At the DFT (PBEsol) level, Sn2GeSi11C2 (Cm) shows a formation energy of 0.3 eV/atom.